Calculated properties

rhombohedral FePt (R-3m) / WC / magnetization M 1.6 Bohr magnetons per atom; vs experimental value: FePt (L1_0, P4/mmm): saturation moment per atom 1.7 μB (approximate value, magnetometry)
α-Ti$_3$O$_5$ / DFT-r2SCAN / electronic DOS in a window of about ±0.4 eV centered on the Fermi energy 0.411 states/eV per atom / spin polarization ratio near the Fermi energy 73.12 % / maximum site-projected spin moment 0.485 μB
fluorite CdF$_2$, (110) facet, 15.2 Å thin film / PBE0@PBE / E$_{vac}$ − E$_{VBM}$ 9.4 eV; vs experimental value: CdF2 (Fm-3m): ionisation energy 11.7 eV (photoemission threshold, Ar-sputtered and annealed surface, UPS)
RuNi (C2/m), (100) surface, 12.5 Å film / SevenNet-0 (machine-learned potential) / specific surface energy 2.1 J m-2
rhombohedral GeSb$_2$Se$_2$Te$_2$ (R3m), 2D form, layer count 2 / DFT (LDA) (remark: doubtful) / work function 5.7 eV
Hf2ZrS6 (C2/m) / HSE06@PBE / computed direct band gap 1.854 eV
AgCu2AuSn2 (I4mm), (100) surface, 4.1 Å film / PBE+D3(BJ) / electronic DOS in a window of about ±0.2 eV centered on the Fermi energy 0.433 states/eV per atom
VMoN2 (P-3m1), (10-10) surface, 7.3 Å film / DFT-PBE / mean nearest-neighbour distance 2.033 Å / slab thickness between the outermost nuclei 6.121 Å / minimum atomic pair distance r$_{min}$ 1.973 Å